Simulation summary

We ran DFT-HSE06 on the (C<sub>N</sub> + B<sub>Si</sub>) complex in β-Si<sub>3</sub>N<sub>4</sub> (charge -1, spin 1/2, on the N site with 3 Si at a mean 1.73 Å, about Cs symmetry, nucleus: Si with 3 N at 1.74 to 1.76 Å and 1 C at 1.82 Å, 1.82 Å from the atom with the most spin, mean of 2 alike) (remark: the isotropic part lacks core polarization) and found that its ²⁹Si Fermi contact term is 43.0 MHz and its anisotropic ²⁹Si hyperfine constant b (A∥ = a + 2b) is -2.07 MHz.
We ran DD-PBE0 on HSE06 geometries on Cd<sub>Si</sub> in diamond cubic Si (charge -1, spin 1/2, about Cs symmetry, nucleus: Si with 4 Si at 2.35 to 2.36 Å, 3.72 Å from the atom with the most spin) (remark: sensitive to the k-mesh; the isotropic part lacks core polarization) and found that its ²⁹Si Fermi contact term is -16.7 MHz and its anisotropic ²⁹Si hyperfine constant b (A∥ = a + 2b) is -4.21 MHz.